A Zn atom (bonded to 4 O; 3.67 Å from the defect) at an O vacancy holding one H (charge -1; as H on metal; the missing O was bonded to 1 In, 1 Ga and 2 Zn; nearest metals Zn at 1.9 Å, Ga at 1.9 Å, In at 2.3 Å, Zn at 2.4 Å and Ga at 3.5 Å) in amorphous InGaZnO4 of low density (5.53 g/cm³) was studied in HSE06 on r²SCAN geometries (remark: such values missed their lab check; a learned potential made the glass; it may ionize in a larger cell; metals trap two of the electrons, and in HSE06 such forms are almost never as stable as charge +1), where its ⁶⁷Zn NMR quadrupolar coupling parameter C_Q equals 19.4 MHz.